Simulation summary

| Formula | Symmetry | Case | Method | Remark | Result |
|---|---|---|---|---|---|
| VAu2 | P6/mmm | on the lattice of NbAu2 | DFT-r2SCAN | - | N(E) within ~0.2 eV of EF 1.345 states/eV per atom; mean Fermi velocity ⟨vF⟩ 2.662 10⁵ m/s; spin polarisation near the Fermi level 57.89 %; highest spin moment of any atom 2.489 μB |
| HfPdSb | P-62m | (0001) plane strained biaxially by +1% | BLYP | - | N(E) within ~0.2 eV of EF 0.766 states/eV per atom |
| Co3Ni5 | P4/mmm | - | DFT (LDA) | - | N(E) within ~0.2 eV of EF 1.012 states/eV per atom; spin polarisation near the Fermi level -69.04 %; highest spin moment of any atom 1.642 μB; orbital magnetic moment of the most magnetic element 0.055 μB |
| Ba2PtF6 | I4/mmm | - | DFT-PBEsol | doubtful: a missing or small moment may come from starting with too little spin, or none | N(E) within ~0.2 eV of EF 0.116 states/eV per atom |
| Cs2KVF6 | Fm-3m | - | DFT-PBEsol | - | N(E) within ~0.2 eV of EF 0.824 states/eV per atom; spin polarisation near the Fermi level 100 % |
| LaAu2Li2 | I4/mmm | +0.8% biaxial strain in the (001) plane | WC | - | N(E) within ~0.2 eV of EF 0.486 states/eV per atom |
| CuGePSe | R3m | (10-10) plane strained biaxially by -0.75% | DFT-PBEsol | - | N(E) within ~0.2 eV of EF 0.181 states/eV per atom; mean Fermi velocity ⟨vF⟩ 4.069 10⁵ m/s; ΔE vs. the undeformed cell 0.904 meV/atom; ⟨σ∥⟩ (tension positive) -0.914 GPa |
| Pd5Ag2Se | I4mm | - | vdW-DF-C09 | - | N(E) within ~0.2 eV of EF 0.576 states/eV per atom |
| Mn4C2PSe | P-6m2 | - | vdW-DF-cx | - | N(E) within ~0.2 eV of EF 0.629 states/eV per atom; spin polarisation near the Fermi level -13.33 %; highest spin moment of any atom 2.346 μB |
| Ru9Ni | P-6m2 | - | DFT-PBEsol | - | N(E) within ~0.2 eV of EF 0.896 states/eV per atom |
| ThSi2-type BaGe2 | I41/amd | - | rMS-RPBEl | - | N(E) within ~0.2 eV of EF 0.393 states/eV per atom |
| Mo2Rh3 | I4/mmm | - | TM | - | N(E) within ~0.2 eV of EF 1.175 states/eV per atom |
| Ni2N | P42/mnm | - | DFT-r2SCAN | - | N(E) within ~0.2 eV of EF 1.022 states/eV per atom |
| MnRu2PtNi4 | P4/mmm | on the lattice of MnCo2PtNi4 | DFT-r2SCAN | doubtful | N(E) within ~0.2 eV of EF 1.320 states/eV per atom; spin polarisation near the Fermi level 28.21 %; highest spin moment of any atom 3.360 μB |
| Ta2NbN3 | P-6 | (0001) plane strained biaxially by +1.5% | DFT-r2SCAN | - | N(E) within ~0.2 eV of EF 0.099 states/eV per atom; ΔE vs. the undeformed cell 10.01 meV/atom; ⟨σ∥⟩ (tension positive) 9.485 GPa |
| Cu2FeAl | Fm-3m | - | r²SCAN+SOC | not the ground state | N(E) within ~0.2 eV of EF 0.680 states/eV per atom; highest spin moment of any atom 2.958 μB; maximum absolute local orbital moment 0.060 μB |
| rock-salt InP | Fm-3m | - | WC | - | N(E) within ~0.2 eV of EF 0.548 states/eV per atom; mean Fermi velocity ⟨vF⟩ 7.390 10⁵ m/s |
| Hf5Fe4Cu | P4/mmm | - | DFT-HSE06 | - | N(E) within ~0.2 eV of EF 0.266 states/eV per atom |
| Nb5Pb | Cmmm | strained +1.2% in shear between [001] and [100] | OFR2 | - | N(E) within ~0.2 eV of EF 0.848 states/eV per atom |
| NiTlSe | C2/m | - | DFT-HSE06 | doubtful: it relaxed to a cell whose proportions differ from the given one's by over 8% | N(E) within ~0.2 eV of EF 0.117 states/eV per atom |
| TiV2W | Immm | -3% biaxial strain in the (100) plane, other dimensions held | HSE12s | - | N(E) within ~0.2 eV of EF 1.058 states/eV per atom; mean Fermi velocity ⟨vF⟩ 3.733 10⁵ m/s; ΔE vs. the undeformed cell 38.04 meV/atom; ⟨σ∥⟩ (tension positive) -14.56 GPa |
| ordered Mg0.25Zn0.75Se0.5Te0.5 | Cmmm | - | optB88-vdW | - | N(E) within ~0.2 eV of EF 0.314 states/eV per atom |
| Ni7Mg | Fm-3m | (001) plane strained biaxially by -1% | WC | - | N(E) within ~0.2 eV of EF 1.226 states/eV per atom; spin polarisation near the Fermi level -64.62 %; highest spin moment of any atom 0.502 μB |
| PtNb2S4Se2 | C2/m | -1.2% biaxial strain in the (010) plane | r²SCAN+D3(BJ) | - | N(E) within ~0.2 eV of EF 0.166 states/eV per atom; ΔE vs. the undeformed cell 2.260 meV/atom; ⟨σ∥⟩ (tension positive) -1.565 GPa |